Crystal, System, Method, Remark, Result
N on O's site in amorphous InGaZnO4, "at an O site originally bonded to Zn at 1.92 Å, Zn at 1.95 Å, In at 2.09 Å, Zn at 2.22 Å", DD-PBE0, "a learned potential made the glass; not checked against measurements, and a related check on crystals missed; one site in one model", "reaction energy Er for occupying the vacant O site from ½N2 (charge state going from 0 to -1, electron chemical potential at the CBM, negative if downhill) 0.41 eV; reaction energy Er for occupying the vacant O site from ½N2 (charge state going from +2 to -1, electron chemical potential at the CBM, negative if downhill) -0.80 eV"
fluorine-on-oxygen substitutional defect in amorphous indium-gallium-zinc oxide (In:Ga:Zn molar ratio of 4:1:1), "threefold O site in the pristine host, with Ga at 1.82 Å and In at 2.11 and 2.17 Å", DD-PBE0, a learned potential made the glass; not checked against measurements; one site in one model, "reaction energy Er for occupying the vacant O site from ½F2 (charge state going from 0 to +1, electron chemical potential at the CBM, negative if downhill) -4.50 eV; reaction energy Er for occupying the vacant O site from ½F2 (charge state going from +2 to +1, electron chemical potential at the CBM, negative if downhill) -4.33 eV"
N on O's site in amorphous Ga-Zn oxide (Ga:Zn = 2:1), "at an O site originally bonded to Ga at 1.86 Å, Ga at 1.92 Å, Ga at 2.02 Å", HISS, "a learned potential made the glass; not checked against measurements, and a related check on crystals missed; one site in one model", "reaction energy Er for occupying the vacant O site from ½N2 (charge state going from 0 to -1, electron chemical potential at the CBM, negative if downhill) -1.51 eV; reaction energy Er for occupying the vacant O site from ½N2 (charge state going from +2 to -1, electron chemical potential at the CBM, negative if downhill) -2.55 eV"
nitrogen-on-oxygen substitutional defect in amorphous indium-gallium-zinc oxide (In:Ga:Zn molar ratio of 3:1:1), "3-fold O site, pre-defect distances 1.85/1.95 Å to Ga and 2.16 Å to In", HSE06 (relaxed in HSE06), "a learned potential made the glass; not checked against measurements, and a related check on crystals missed; one site in one model", "reaction energy Er for occupying the vacant O site from ½N2 (charge state going from 0 to -1, electron chemical potential at the CBM, negative if downhill) 0.97 eV; reaction energy Er for occupying the vacant O site from ½N2 (charge state going from +2 to -1, electron chemical potential at the CBM, negative if downhill) 3.30 eV"